r2SCAN+rVV10 gives the reaction Et2S2 → C2H5S* + C2H5S* (Et2S2 = diethyl disulfide) on clean (111) facet of Cu (0.88 nm² cell) (remark: crowded by its periodic images) a transition-state distance of the cleaved S-S bond of 2.32 Å, a lower bound for the imaginary normal-mode frequency of the first-order saddle point of 192 cm^-1 and a zero-point energy correction to the transition-state energy relative to the separated reactants of -0.04 eV.